Computed values

With r2SCAN+rVV10, we obtain for PtPd2Se6 in C2/m an electronic density of states near the Fermi level (within about 0.2 eV) of 0.314 states/eV per atom. With SCAN+rVV10, we obtain for Zr3O in R-3c (uniaxial strain ε = +2.25% along [11-20]) an electronic density of states near the Fermi level (within about 0.2 eV) of 0.413 states/eV per atom. With PBEsol+SOC, we obtain for ScIrRu2 in P4/mmm an electronic density of states near the Fermi level (within about 0.2 eV) of 1.228 states/eV per atom. With DFT-PBEsol, we obtain for ZrTiCoIn in P4mm an electronic density of states near the Fermi level (within about 0.2 eV) of 0.999 states/eV per atom and a mean Fermi speed of 2.369 10⁵ m/s. Calculations on LaMnTiPb2 in I-4m2 with DFT-r2SCAN (remark: not the ground state; doubtful) yield an electronic density of states near the Fermi level (within about 0.2 eV) of 0.794 states/eV per atom, a spin polarisation of the electronic states near the Fermi level of -13.72 %, a G_VRH of 16.77 GPa, a Hill-averaged Young's modulus of 46.23 GPa, a second-order elastic constant C11 of 86.21 GPa and a second-order elastic constant C12 of 49.82 GPa. Calculations on HfCoNiSi3 in R3m with SCAN yield an electronic density of states near the Fermi level (within about 0.2 eV) of 0.324 states/eV per atom. With DFT (LDA), we obtain for NbMo2Se2Te4 in P3m1 an electronic density of states near the Fermi level (within about 0.2 eV) of 0.527 states/eV per atom. With DFT-r2SCAN, we obtain for Lu3As2Se in P-3m1 (lattice fixed to that of Sc3As2Se) an electronic density of states near the Fermi level (within about 0.2 eV) of 0.208 states/eV per atom. Calculations on HfZr2CoNi2Al3 in Amm2 (-2% biaxial strain in the (001) plane) with SOGGA yield an electronic density of states near the Fermi level (within about 0.2 eV) of 0.657 states/eV per atom, an E_strained − E_unstrained of 8.863 meV atom⁻¹ and an average in-plane stress (σxx + σyy)/2 (tensile > 0) of -4.844 GPa. With DFT-PBEsol, we obtain for PdIn2F5 in P4/mmm ((001) plane strained biaxially by +2%, remaining dimensions unchanged) an electronic density of states near the Fermi level (within about 0.2 eV) of 0.066 states/eV per atom, an E_strained − E_unstrained of 0.773 meV atom⁻¹ and an average in-plane stress (σxx + σyy)/2 (tensile > 0) of 0.859 GPa. Calculations on VNb2TaSi4 in Pmmm (at 12 GPa) with r2SCAN+rVV10 yield an electronic density of states near the Fermi level (within about 0.2 eV) of 0.518 states/eV per atom. With optB88-vdW, we obtain for Sn3Te4 in R-3m ((0001) plane strained biaxially by +1.5%) an electronic density of states near the Fermi level (within about 0.2 eV) of 0.256 states/eV per atom. With r2SCAN+rVV10, we obtain for Tl2Sc2As2O in I4/mmm (lattice fixed to that of K2Sc2As2O) an electronic density of states near the Fermi level (within about 0.2 eV) of 0.125 states/eV per atom. With r2SCAN+D3(BJ), we obtain for In3Te4 in R-3m (+1.6% uniaxial strain along [1-100], other dimensions held) an electronic density of states near the Fermi level (within about 0.2 eV) of 0.195 states/eV per atom, an E_strained − E_unstrained of 1.815 meV atom⁻¹ and a longitudinal stress in uniaxial tension (+) or compression (−) of 1.133 GPa. Calculations on Pt5CuSi in P4/mmm (lattice fixed to that of Pt5AgSi) with DFT-PBEsol yield an electronic density of states near the Fermi level (within about 0.2 eV) of 0.816 states/eV per atom, a G_VRH of 67.10 GPa, a Hill-averaged Young's modulus of 180.5 GPa, a second-order elastic constant C11 of 268.1 GPa, a second-order elastic constant C12 of 175.8 GPa and a second-order elastic constant C13 of 153.8 GPa. Calculations on HfS (hafnium monosulfide) in P63/mmc with DFT (LDA) yield an electronic density of states near the Fermi level (within about 0.2 eV) of 0.298 states/eV per atom, a mean Fermi speed of 4.995 10⁵ m/s, a G_VRH of 108.5 GPa, a Hill-averaged Young's modulus of 271.5 GPa, a second-order elastic constant C11 of 265.1 GPa and a second-order elastic constant C12 of 141.5 GPa.